Compound  Symmetry  Theory  evGW0 direct band gap [eV]
MgSnS2  Pnma  evGW0 from r2SCAN  3.23
CsTaS3  Cmc2_1  evGW0 from r2SCAN  1.73
ordered In0.25Al0.75P  Pmn2_1  evGW0 from r2SCAN  2.98
TaO(PO4)  Cmcm  evGW0 from r2SCAN  5.87
YScS3  Fddd  evGW0 from r2SCAN  3.06
calcite-type indium orthoborate  -  evGW0 from r2SCAN  6.32
SrCaHf2O6  P4_2/nmc  evGW0 from r2SCAN  6.88
CaAgAsS3  P213  evGW0 from r2SCAN  4.50
SrBe2N2  I4/mcm  evGW0 from r2SCAN  3.89
Sr2TiSnN4  I-4  evGW0 from r2SCAN  3.80
Mg3ZnO4  Pmmm  evGW0 from r2SCAN  6.80
Sr4SnN4  P-1  evGW0 from r2SCAN  1.93